First-principles data

With r2SCAN+rVV10, we obtain for the reaction butanal → butanal* (bound by its C and its O) on OH-terminated amorphous TiO2 (4.1 OH nm⁻²) (1.46 nm² periodic slab model) (remark: one patch of a glass that a learned potential made) a length of the new C-O bond in the product of 1.55 Å and a length of the new O-Ti bond in the product of 1.88 Å. Calculations on the reaction O-GaMe2* + O3 → O-GaMe(CH2-OOOH)* (oxidant's insertion; following O-H* + GaMe3 → O-GaMe2* + CH4; the grafted Ga is bonded to one O and one OH of the surface) on α-cristobalite SiO2(101) with 4.9 single silanols per nm² (1.63 nm² cell) with r2SCAN+rVV10 yield a length of the new C-O bond in the product of 1.40 Å and a length of the new H-O bond in the product of 0.97 Å.